{"formula": "Bi₂FLuO₄", "sg": "C2/m, no. 12", "xc": "rev-vdW-DF2", "calculated smallest direct gap [eV]": 2.614}
{"formula": "ClI₅In₂KLa", "sg": "P1, no. 1", "xc": "DFT-LDA", "remark": "doubtful: it includes the strain energy of another functional's geometry", "formation energy [eV/atom]": -1.37}
{"formula": "BeCl₃Rb", "sg": "Cmc2₁, no. 36", "case": "+2.4% strain applied along the [001] axis", "xc": "r2SCAN+D3(BJ)", "static dielectric constant": 5.3}
{"formula": "HfAlC2", "sg": "P4/mmm", "case": "+2.4% uniaxial strain along [001]", "xc": "GGA-PBEsol", "lowest optical phonon at the zone centre (negative if imaginary) [cm⁻¹]": 90.32}